Simulation summary

Cs12BaI14 (R-3, no. 148) was studied in r2SCAN, where its V/N equals 50.2 Å³/atom. Within r2SCAN, LaSc2Ge3 (Cm, no. 8) is found to have a V/N of 21.9 Å³/atom. Cr2Sn2S5 (Pc, no. 7) was studied in r2SCAN+rVV10, where its V/N equals 20.5 Å³/atom. Ir2Si3 (P21/m) was studied in r2SCAN, where its V/N equals 14.5 Å³/atom. Ba2Ni2O5 (I41/amd, no. 141) was studied in r2SCAN, where its V/N equals 15.3 Å³/atom. ZrAg4As3 (P21/m, no. 11) was studied in r2SCAN+rVV10, where its V/N equals 18.2 Å³/atom. SiTe3 (P-1, no. 2) (non-spin-polarized) was studied in r2SCAN+rVV10, where its V/N equals 34.7 Å³/atom. Sn2NbTe6 (Pcc2, no. 27) was studied in r2SCAN+rVV10, where its V/N equals 31.0 Å³/atom.